Computed values

DFT (LDA) run on Zn3AsBrCl2 (Pm) (remark: doubtful: it includes the strain energy of another functional's geometry) finished: ΔH_mix relative to Zn3AsCl3 (Pm) and Zn3AsBr3 (Pm) = 0.891 meV per atom